DFT results

CsRbNa4AsP in C2, No. 5 was studied in rMS-RPBEl (remark: doubtful: it includes the strain energy of another functional's geometry), where its mixing energy relative to CsRbNa4As2 and CsRbNa4P2 in the Pmm2 structure equals -0.001 meV/atom.